Simulation summary

[HSE06 on r²SCAN+rVV10 geometries] magnesium-doped ZrO2, antipolar orthorhombic phase (Pbca), 9.38% of cation sites doped, 4.69% of oxygen sites vacant as compensation, unstressed, disorder represented by a single Zr29Mg3O61 quasirandom cell (remark: not checked against measurements): calculated band gap (counting any defect levels) = 5.29 eV
[HSE06 on r²SCAN+rVV10 geometries] Ruddlesden–Popper (RP) compound Sr2TiO4, film orientation: (001), biaxial strain: +1%, SG: I4/mmm (remark: not checked against measurements): calculated band gap = 3.49 eV
[HSE06 hybrid DFT] Pca2₁ Hf0.5Zr0.5O2:N (3.12% anion-site substitution, 1.56% of O sites vacant for charge compensation), unstressed, disorder represented by a single Hf16Zr16O61N2 quasirandom cell (remark: not checked against measurements): calculated band gap (counting any defect levels) = 4.72 eV
[r2SCAN meta-GGA] non-polar orthorhombic HfO2 (space group Pbcn) doped with 18.8 cat.% Ti, unstressed, disorder represented by a single Hf26Ti6O64 quasirandom cell (remark: not checked against measurements): calculated band gap (counting any defect levels) = 3.64 eV
[DFT-LDA] wurtzite GaN co-doped with Ca (12.5% of cation sites) and Zr (12.5% of cation sites), unstressed, disorder represented by a single Ga36Ca6Zr6N48 quasirandom cell (remark: the same calculation in HSE06 missed its lab check): calculated band gap (counting any defect levels) = 1.36 eV
[HSE06 on r²SCAN+rVV10 geometries] monoclinic (P21/c) Hf0.5Zr0.5O2, clamped to the polar phase's (111) plane at -2% biaxial strain, in its own lowest orientation, one quasi-random Hf16Zr16O64 cell (remark: not checked against measurements; the monoclinic phase is strongly distorted): calculated band gap = 5.90 eV
[HSE06 hybrid DFT] tetragonal (P42/nmc) HfO2 with Si on 6.25% of the cation sites and uncompensated vacancies on 3.12% of the O sites, stress-free, one quasi-random Hf30Si2O62 cell (remark: not checked against measurements; the tetragonal cell is distorted, and is tetragonal only on average): calculated band gap (counting any defect levels) = 1.93 eV
[HSE06 on r²SCAN+rVV10 geometries] rutile TiO2/GeO2 (110) superlattice, 2 and 1 cation planes in turn, stress-free, space group Cmmm (remark: not checked against measurements): calculated band gap = 3.32 eV
[HSE06 on r²SCAN+rVV10 geometries] layered hexagonal (held flat) AlN with Dy on 33.3% of the cation sites, stress-free, one quasi-random Al32Dy16N48 cell (remark: this method missed its lab check; 4f levels left out): calculated band gap (counting any defect levels) = 2.39 eV
[DFT (PBEsol)] Y-doped layered hexagonal Al0.75Sc0.25N (8.33% of cation sites, layers held flat), Al32Sc12Y4N48 SQS supercell, one configuration, coherent with wurtzite (0001) at -2% biaxial strain (remark: the same calculation in HSE06 missed its lab check): calculated band gap (counting any defect levels) = 1.47 eV
[HSE06 on r²SCAN+rVV10 geometries] HfO2 in the polar orthorhombic Pca2_1 phase, (001) film biaxially strained by -3%, P reversal in 32 f.u., lowest path found, path unconstrained: calculated band gap (at the transition state) = 6.10 eV
[HSE06 hybrid DFT] wurtzite Al0.83Sc0.17N with In on 8.33% of the cation sites, stress-free, one quasi-random Al36Sc8In4N48 cell (remark: this method missed its lab check): calculated band gap (counting any defect levels) = 4.52 eV
[r2SCAN meta-GGA] P21/c-phase ZrO2 with 6.25% Ge on cation sites, the dopants filling adjacent cation planes in turn, with the plane normal along the polar phase's b axis, Zr30Ge2O64 cell at its equilibrium lattice parameters (remark: not checked against measurements): calculated band gap (counting any defect levels) = 4.18 eV
[HSE06 on r²SCAN+rVV10 geometries] rocksalt MgO/BeO (110) superlattice, stacking: 4/2 cation planes, applied stress: none, space group: P21 (remark: not checked against measurements): calculated band gap = 6.71 eV
[DFT (PBEsol)] Hf0.5Zr0.5O2 (polar orthorhombic Pca2₁) doped with Cd on 6.25% of the cation sublattice and charge-balanced by vacancies on 3.12% of O sites, unstressed, disorder represented by a single Hf15Zr15Cd2O62 quasirandom cell (remark: not checked against measurements): calculated band gap (counting any defect levels) = 3.15 eV
[r2SCAN meta-GGA] In-doped layered hexagonal Ga0.75Sc0.25N (16.7% of cation sites, layers held flat), unstressed, disorder represented by a single Ga28Sc12In8N48 quasirandom cell (remark: the same calculation in HSE06 missed its lab check): calculated band gap (counting any defect levels) = 1.64 eV